Simulation summary

Formula; Symmetry; System; Method; Remark; Result
wurtzite MgSe; P63mc; -; PET-OMat-S (machine-learned potential); -; mean atomic volume 27 Å³ per atom
Cs3AgF6; P-1, triclinic; 4 GPa; PET-OMat-S (machine-learned potential); -; wavenumber of the lowest-lying optical phonon at the Brillouin zone centre (negative if imaginary) 56.11 1/cm
MoSiC2; P3m1, trigonal; -; hybrid DFT (HSE06); -; mean atomic volume 11 Å³ per atom
ZrSnSe4; C2/m, monoclinic; -; rVV10; -; bulk modulus B 35 GPa
Ba2CoAgC; P4/mmm; -; PBEsol+DMFT; -; "long-time d-shell moment in the paramagnet (maximum over sites) 1.262 μB; maximum instantaneous local moment of a d shell 1.765 μB"
Rb2Ag2SeTe; P-6m2, hexagonal; -; AM05; doubtful: the gap is so narrow that the bands may be crossed or inverted; calculated minimum direct band gap 0.043 eV
CaZrIr2; P4/mmm, tetragonal; -1.5% equibiaxial strain in (001); DFT (PBEsol); -; wavenumber of the lowest-lying optical phonon at the Brillouin zone centre (negative if imaginary) 88.74 1/cm
Na7LiO4; Imm2; -; DFT (PBEsol); -; mean atomic volume 15 Å³ per atom